First-principles data

r2SCAN+rVV10 predicts that the reaction Bi (adatom) + Sb (top layer) → Bi (top layer) + Sb (adatom) (incorporation of an adatom) on clean Si(001)-(2×1) surface with Sb as the topmost atomic layer (in-plane supercell area 2.36 nm²) has a ⟨r⟩ of the Bi–host bonds with Bi in the adatom position of 2.92 angstrom.